DFT results

- low-density amorphous structure of InGaZnO4 at 4.75 grams per cubic centimetre, O atom (neighbours Ga at 1.84 Å (which has 4 O), In at 2.12 Å (5 O), In at 2.13 Å (6 O)), no defects, quench #3, broadening = 1 eV, energy calibrated to expt. ZnO peak: r²SCAN with half a core hole (remark: not checked against measurements; a learned potential made the glass) σ_peak (O K-edge absorption, 1st of 2 peaks) 0.94 Mb, X-ray absorption cross-section σ at the 2nd of 2 O K-edge peaks 1.15 Mb